Simulation summary

GW (G0W0 from r2SCAN) predicts that ZnHgTe₂ (P4̄m2, no. 115) (+3% isotropic strain within the (001) plane) has a calculated smallest valence-to-conduction band gap at the same k-point of 0.781 eV.

DSH predicts that ZnCdMg₂Se₄ (P4̄m2, no. 115) has a calculated smallest valence-to-conduction band gap at the same k-point of 3.338 eV.